CoI6 (P4_2/n, #86); r2SCAN+U; maximum on-site magnetic moment 2.58 Bohr magnetons; spontaneous magnetization 0.00 T; energy by which FM order is favored over the best competing order -1 meV per magnetic atom